First-principles data

Task: estimate the r²SCAN result for Sr2AuO2Br (R-3m).
Answer: total (electronic + ionic) dielectric constant 7.9

Task: estimate the r²SCAN result for orthorhombic B2CaSe4 (Cccm, #66).
Answer: total (electronic + ionic) dielectric constant 9.6

Task: estimate the r2SCAN+D4 result for tetragonal F4MgRbTl (I4mm, #107) ((001) in-plane biaxial strain of +1.2%).
Answer: total (electronic + ionic) dielectric constant 14.0

Q: What does PBEsol give for trigonal Ba2Mg6N6Sr (P-31m, #162)?
A: The total (electronic + ionic) dielectric constant is 26.3.

Q: What does PBEsol give for β-N4Si3 (-2.25% strain applied along the [11-20] axis)?
A: The total (electronic + ionic) dielectric constant is 8.3.
As measured, unstrained N4Si3 (β, P63/m) has a static permittivity of 7.9 (ceramic, 298 K).

Q: What does PBEsol give for orthorhombic InN5Sc3Y (Imm2, #44) (remark: doubtful)?
A: The total (electronic + ionic) dielectric constant is 55.5.

Task: estimate the PBEsol result for trigonal Mg4S3Se3Zn2 (P3m1, #156).
Answer: total (electronic + ionic) dielectric constant 8.1

Task: estimate the r²SCAN result for rhombohedral HfIn2O6Zn (R3, #146).
Answer: total (electronic + ionic) dielectric constant 16.4